Simulation summary

## KAg2CoO3 (Pnma)
PBE+U results
formation enthalpy: -0.87 eV atom⁻¹

## ZnCdGeSiO6 (R3)
GGA-PBEsol results
formation enthalpy: -1.89 eV atom⁻¹